When a Pt atom occupying a Zr lattice site in monoclinic zirconia (charge +2, spin 1, about C1 symmetry, nucleus: Zr with 7 O at 2.05 to 2.28 Å, 3.72 Å from the atom with the most spin) is calculated with r2SCAN on HSE06 geometries (remark: a lower, rearranged state exists), the spin-up minus spin-down electron count in the atom's Voronoi cell is 0.001 electrons.

We ran HSE06 on the Cu-Zr pair (Cu<sub>i</sub>–Zr<sub>Hf</sub>) in baddeleyite-type hafnium oxide (charge +2, spin 1/2, about C1 symmetry, nucleus: Zr with 7 O at 2.04 to 2.26 Å, part of the defect, 3.8 Å from the atom with the most spin) and found that its spin-up minus spin-down electron count in the atom's Voronoi cell is 0.002 electrons and its N<sub>d</sub>↑ − N<sub>d</sub>↓ in the atom's PAW sphere is 0.001 electrons.

When Ga on Si's site next to interstitial Mn in diamond cubic Si (Fd-3m) (charge +1, spin 5/2, about C3v symmetry, nucleus: Si with 4 Si at 2.35 to 2.36 Å, 4.62 Å from the atom with the most spin, mean of 3 alike) is calculated with PBEsol on HSE06 geometries, the spin-up minus spin-down electron count in the atom's Voronoi cell is 0.011 electrons.

When a substitutional Mn dopant in Ge (germanium) (at the measured lattice, charge -1, spin 2, about Cs symmetry, nucleus: Ge with 3 Ge at 2.42 to 2.46 Å and 1 Mn at 2.46 Å, 2.46 Å from the atom with the most spin, mean of 2 alike) is calculated with r2SCAN on HSE06 geometries, the spin-up minus spin-down electron count in the atom's Voronoi cell is -0.030 electrons.

We ran r2SCAN on HSE06 geometries on a Cr atom occupying a Ga lattice site in GaP (gallium phosphide) (charge 0, spin 3/2, about C3v symmetry, nucleus: P with 3 Ga at 2.35 to 2.38 Å and 1 Cr at 2.36 Å, 2.36 Å from the atom with the most spin, mean of 3 alike) and found that its spin-up minus spin-down electron count in the atom's Voronoi cell is -0.087 electrons.

When the N-Y pair (N<sub>i</sub>–Y<sub>Al</sub>) in AlN (aluminum nitride) (charge +2, spin 1/2, about C1 symmetry, nucleus: Y with 6 N at 2.11 to 3.10 Å, part of the defect, 2.35 Å from the atom with the most spin) is calculated with PBEsol on HSE06 geometries, the spin-up minus spin-down electron count in the atom's Voronoi cell is 0.015 electrons.

We ran HSE06 on the Hf-Hf pair (Hf<sub>Ge</sub>–Hf<sub>Ge</sub>) in hexagonal germanium dioxide (charge +1, spin 1/2, about C1 symmetry, nucleus: Ge with 4 O at 1.73 to 1.74 Å, 3.36 Å from the atom with the most spin) (remark: a lower, rearranged state exists) and found that its spin-up minus spin-down electron count in the atom's Voronoi cell is -0.001 electrons and its atomic p spin population ρ<sub>p</sub> (PAW sphere) is -0.001 electrons.

When a vanadium atom occupying a Si lattice site complexed with a Be atom occupying a Si lattice site in 4H-silicon carbide (4H polytype, charge -2, spin 1/2, on the hexagonal site of Si and the quasi-cubic site of Si, about Cs symmetry, nucleus: V with 4 C at 1.85 to 2.09 Å, part of the defect and with the most spin) is calculated with PBEsol on HSE06 geometries, the spin-up minus spin-down electron count in the atom's Voronoi cell is 0.915 electrons.

When the Hf-Ga pair (Hf<sub>Al</sub>–Ga<sub>Al</sub>) in corundum (alumina) (charge 0, spin 1/2, about C3 symmetry, nucleus: Hf with 6 O at 2.04 to 2.09 Å, part of the defect, 2.67 Å from the atom with the most spin) is calculated with DD-PBE0 on HSE06 geometries (remark: this charge is never the stable one), the spin-up minus spin-down electron count in the atom's Voronoi cell is 0.221 electrons.

When a Fe atom occupying a Hf lattice site in hafnon (hafnium silicate) (charge -1, spin 5/2, about D2d symmetry, nucleus: Hf with 8 O at 2.06 to 2.28 Å, 3.56 Å from the atom with the most spin, mean of 4 alike) is calculated with HSE06, the spin-up minus spin-down electron count in the atom's Voronoi cell is 0.002 electrons and the N<sub>d</sub>↑ − N<sub>d</sub>↓ in the atom's PAW sphere is 0.002 electrons.

When the Zn-Fe pair (Zn<sub>Ga</sub>–Fe<sub>Ga</sub>) in GaN (gallium nitride) (charge 0, spin 2, about C1 symmetry, nucleus: Fe with 4 N at 1.87 to 1.95 Å, part of the defect and with the most spin) is calculated with r2SCAN on HSE06 geometries, the spin-up minus spin-down electron count in the atom's Voronoi cell is 3.576 electrons.

We ran r2SCAN on HSE06 geometries on the Ga-Ga pair (Ga<sub>Si</sub>–Ga<sub>Si</sub>) in alpha-quartz silica (charge -1, spin 1/2, about C1 symmetry, nucleus: Si with 4 O at 1.59 to 1.62 Å, 3.99 Å from the atom with the most spin) and found that its spin-up minus spin-down electron count in the atom's Voronoi cell is 0.000 electrons.

When the O-Ge pair (O<sub>i</sub>–Ge<sub>Y</sub>) in bixbyite yttrium oxide (charge +2, spin 1/2, on the Y site with 6 O at a mean 2.28 Å, about C1 symmetry, nucleus: Y with 7 O at 2.23 to 2.54 Å, 2.26 Å from the atom with the most spin) is calculated with DD-PBE0 on HSE06 geometries, the spin-up minus spin-down electron count in the atom's Voronoi cell is -0.011 electrons.

We ran HSE06 on Co on Si's site in zinc-blende SiGe (F-43m) (an ordered alloy, charge -1, spin 1, about Cs symmetry, nucleus: Ge with 1 Co at 2.36 Å and 3 Si at 2.39 to 2.40 Å, 2.36 Å from the atom with the most spin) and found that its spin-up minus spin-down electron count in the atom's Voronoi cell is 0.037 electrons, its net s-electron spin within the atom's projector augmented-wave sphere is 0.005 electrons, its atomic p spin population ρ<sub>p</sub> (PAW sphere) is -0.002 electrons and its N<sub>d</sub>↑ − N<sub>d</sub>↓ in the atom's PAW sphere is 0.002 electrons.

We ran r2SCAN on HSE06 geometries on the vacancy-Al pair (V<sub>O</sub>–Al<sub>La</sub>) in A-lanthanum oxide (charge -2, spin 1, on the O site with 4 La at a mean 2.39 Å, about C1 symmetry, nucleus: La with 6 O at 2.38 to 2.84 Å, with the most spin) (remark: the ground state is unsure; probably depends on the cell's size) and found that its spin-up minus spin-down electron count in the atom's Voronoi cell is 0.182 electrons.

We ran r2SCAN on HSE06 geometries on a Rh atom occupying a Ti lattice site in rutile titanium dioxide (charge +2, spin 3/2, about C2 symmetry, nucleus: O with 3 Ti at 1.94 to 1.99 Å, 3.44 Å from the atom with the most spin, mean of 2 alike) (remark: the ground state is unsure) and found that its spin-up minus spin-down electron count in the atom's Voronoi cell is 0.042 electrons.